First-principles data

1. α-mercury (space group R3̄m): r2SCAN+rVV10 E_form 0.00 eV/atom